{"compound": "reaction Al(N(CH3)2)(CH3)* → Al(N(CH3)2)* + CH3* on Al-terminated D023-ZrAl3(110)", "method": "r2SCAN+rVV10//rev-vdW-DF2", "remark": "the same calculation in rev-vdW-DF2 missed its lab check", "Ea from the adsorbed reactant [eV]": 0.83}
{"compound": "Ti(C₆H₆)₂* dissociating to Ti(C₆H₆)* + C₆H₆* on Si/Ti-terminated C54 TiSi₂(131) in the a < b < c axis convention", "method": "rev-vdW-DF2", "remark": "this method missed its lab check; the saddle is mainly another motion than the bond's breaking", "Ea from the adsorbed reactant [eV]": 0.56, "saddle-point energy with respect to the gaseous reactant [eV]": -0.86}
{"compound": "the reaction Ni(CH2CHCH2)(Cp)* → Ni(CH2CHCH)(Cp)* + H* on Ni/Si-terminated NiSi(111) precovered with 2.6 Si per nm²", "system": "1.16 nm² cell", "method": "rev-vdW-DF2", "remark": "this method missed its lab check on clean surfaces' barriers", "Ea from the adsorbed reactant [eV]": 1.17}
{"compound": "reaction Mo(PhEt)2* → Mo(PhEt)* + PhEt* on Mo(321)", "system": "PhEt: ethylbenzene", "method": "RPBE//rev-vdW-DF2", "remark": "an adsorbate's ring lies on the surface, and has nearly left its metal; the barrier may be too low, as DFT didn't follow the whole path", "Ea from the adsorbed reactant [eV]": 0.27}
{"compound": "reaction Ru(C6H6)(tmm)* → Ru(CH2C(CH)CH2)(C6H6)* + H* on Ru(0001) precovered with 10.1 O per nm²", "system": "1.59 nm² cell, tmm: trimethylenemethane", "method": "optB88-vdW//rev-vdW-DF2", "remark": "the same calculation in rev-vdW-DF2 missed its lab check on clean surfaces' barriers", "Ea from the adsorbed reactant [eV]": 1.14, "difference in gas-referenced transition-state energy between the covered and clean surfaces (covered − clean) [eV]": 0.91}
{"compound": "CH₃CH(CH)N(a) → CH₃C(CH)N(a) + H(a) on CoSi₂(110)-Co/Si", "method": "r2SCAN+rVV10//rev-vdW-DF2", "remark": "the same calculation in rev-vdW-DF2 missed its lab check", "Ea from the adsorbed reactant [eV]": 0.65}
{"compound": "dissociation of adsorbed H₂O₂ into adsorbed OOH and H on CO-precovered Ir(111) (7.8 CO per nm²)", "system": "in-plane cell area 1.03 nm²", "method": "RPBE//rev-vdW-DF2", "remark": "the layer rearranges into a higher form than its reference, and a lower one may exist; the reactant is unbound in this method, so this means little", "Ea from the adsorbed reactant [eV]": 0.70}
{"compound": "SiHCl₃* → SiHCl₂* + Cl* step on NiSi₂(111) with Si termination and 8.7 Cl per nm² preadsorbed", "system": "in-plane cell area 1.15 nm²", "method": "RPBE//rev-vdW-DF2", "remark": "the surface itself rearranges; the barrier may be too high, as the path starts above the reactants' lowest state; the layer rearranges into a higher form than its reference, and a lower one may exist; the reactant is unbound in this method, so this means little", "Ea from the adsorbed reactant [eV]": 4.35}
{"compound": "reaction Rh(EtCp)(chd)* → Rh(chd)* + (EtCp)* on Rh(211)", "system": "chd: 1,3-cyclohexadiene", "method": "RPBE//rev-vdW-DF2", "remark": "an adsorbate's ring lies on the surface, and has nearly left its metal; DFT didn't follow the whole path; the saddle is mainly another motion than the bond's breaking", "Ea from the adsorbed reactant [eV]": 0.08}
{"compound": "reaction SiCl4* → SiCl3* + Cl* on Si-terminated PtSi(011) (axes b < a < c) precovered with 3.8 CH2CHCH2 per nm²", "system": "in-plane cell area 1.58 nm²", "method": "RPBE//rev-vdW-DF2", "remark": "the barrier may be too high, as the path starts above the reactants' lowest state; the barrier may be too low, as DFT didn't follow the whole path; the reactant is unbound in this method, so this means little", "Ea from the adsorbed reactant [eV]": 0.84}
{"compound": "the reaction SiH2I2* → SiHI2* + H* on Co/Si-terminated CoSi(100) precovered with 5.1 I per nm²", "system": "1.17 nm² cell", "method": "rev-vdW-DF2", "remark": "this method missed its lab check on clean surfaces' barriers; it may split as it lands; the layer rearranges into a higher form than its reference, and a lower one may exist; the search may have missed a lower arrangement of the layer", "Ea from the adsorbed reactant [eV]": 0.33}
{"compound": "reaction CoO(EtCp)* → CoO* + (EtCp)* on Co(0001)", "method": "r2SCAN+rVV10//rev-vdW-DF2", "remark": "the same calculation in rev-vdW-DF2 missed its lab check; the saddle has no imaginary mode on a rigid slab; its magnetic state may differ from rev-vdW-DF2's; the barrier may be far too high, as the path may not begin at the reactant's lowest pose", "Ea from the adsorbed reactant [eV]": 0.93}
{"compound": "elementary step CH₃N(CH₂)CH₃* + * → CH₃N(CH₂)CH₂* + H* on NiAl(100) with Al termination", "method": "r2SCAN+rVV10//rev-vdW-DF2", "remark": "the same calculation in rev-vdW-DF2 missed its lab check", "Ea from the adsorbed reactant [eV]": 1.12}
{"compound": "reaction AlH(CH₃)₂* → AlH(CH₃)* + CH₃* on Al-terminated θ-CuAl₂(001) precovered with 2.2 hfac per nm²", "system": "1.83 nm² cell, hfac: hexafluoroacetylacetonate", "method": "r2SCAN+rVV10//rev-vdW-DF2", "remark": "the same calculation in rev-vdW-DF2 missed its lab check on clean surfaces' barriers; the layer rearranges into a lower form than its reference; counts from the reactant's rearranged layer; the search may have missed a lower arrangement of the layer", "Ea from the adsorbed reactant [eV]": 0.33}
{"compound": "reaction Hf(cyclo[CCHCHCHCH])CpCl2* → HfCpCl2* + cyclo[CCHCHCHCH]* on Hf/N-terminated HfN(100)", "method": "rev-vdW-DF2", "remark": "this method missed its lab check; the saddle is mainly another motion than the bond's breaking", "Ea from the adsorbed reactant [eV]": 1.29}
{"compound": "surface reaction Al(N(CH₃)₂)3* -> Al(N(CH₃)₂)2* + N(CH₃)₂* on RuAl(100) with Al termination, precovered with 11.2 F per nm²", "system": "in-plane cell area 1.61 nm²", "method": "rev-vdW-DF2", "remark": "this method missed its lab check on clean surfaces' barriers; the layer rearranges into a higher form than its reference, and a lower one may exist; the barrier may be too high, as the path starts above the reactants' lowest state; the search may have missed a lower arrangement of the layer", "Ea from the adsorbed reactant [eV]": 1.29}
{"compound": "reaction Mo((CH3)3CN)2(N(CH3)2)2* → Mo((CH3)3CN)2(CH3NCH2)(N(CH3)2)* + H* on Si-terminated tetragonal MoSi2(112) precovered with 2.4 N(CH3)2 per nm²", "system": "in-plane cell area 1.65 nm²", "method": "rev-vdW-DF2", "remark": "this method missed its lab check on clean surfaces' barriers", "Ea from the adsorbed reactant [eV]": 1.79, "saddle-point energy with respect to the gaseous reactant [eV]": -0.38}
{"compound": "SiH₃Br* → SiH₂Br* + H* on Si-terminated HfSi(210) (b < c < a)", "method": "RPBE//rev-vdW-DF2", "remark": "it probably has a faster way to split", "Ea from the adsorbed reactant [eV]": 0.31, "saddle-point energy with respect to the gaseous reactant [eV]": -0.51}
{"compound": "*MoO(OH)Br₂ → *MoOBr₂ + *OH on the Si-terminated (110) facet of Mo₅Si₃", "method": "optB88-vdW//rev-vdW-DF2", "remark": "the same calculation in rev-vdW-DF2 missed its lab check", "Ea from the adsorbed reactant [eV]": 0.32}
{"compound": "the reaction SiF2CH3* → CH3* + SiF2* on Pt(111)", "method": "rev-vdW-DF2", "remark": "this method missed its lab check", "Ea from the adsorbed reactant [eV]": 0.51}
{"compound": "Me-amd loss from adsorbed Al(Me-amd)(CH₃)₂ on Al-terminated Ni₂Al₃(101̄1), giving adsorbed Al(CH₃)₂ and adsorbed Me-amd", "system": "Me-amd: N,N'-dimethylacetamidinate", "method": "r2SCAN+rVV10//rev-vdW-DF2", "remark": "the same calculation in rev-vdW-DF2 missed its lab check", "Ea from the adsorbed reactant [eV]": 0.58, "saddle-point energy with respect to the gaseous reactant [eV]": -1.83}
{"compound": "reaction SiH3N(CH3)2* → N(CH3)2* + SiH3* on Ni-terminated δ-Ni2Si(100) (axes b < a < c) precovered with 22.9 Ni per nm²", "system": "in-plane cell area 1.05 nm²", "method": "RPBE//rev-vdW-DF2", "remark": "a pose with a barely broken bond is lower; an adsorbed state may be short-lived; it may split as it lands", "Ea from the adsorbed reactant [eV]": 1.25}
{"compound": "reaction Al(iPr-amd)(CH3)2* → Al(CH3)2* + iPr-amd* on Al/Cu-terminated η2-CuAl(001) (axes b < c < a)", "system": "iPr-amd: N,N'-diisopropylacetamidinate", "method": "r2SCAN+rVV10//rev-vdW-DF2", "remark": "the same calculation in rev-vdW-DF2 missed its lab check", "Ea from the adsorbed reactant [eV]": 0.04, "saddle-point energy with respect to the gaseous reactant [eV]": -1.27}
{"compound": "the reaction Al(CH3)3* → Al(CH3)2* + CH3* on Al/Sc-terminated Al3Sc(111) precovered with 2.5 (MeCp) per nm²", "system": "2.03 nm² cell", "method": "RPBE//rev-vdW-DF2", "remark": "the surface itself rearranges; the layer rearranges into a higher form than its reference, and a lower one may exist; may include a further rebuilding of the surface; the reactant is unbound in this method, so this means little", "Ea from the adsorbed reactant [eV]": 1.36}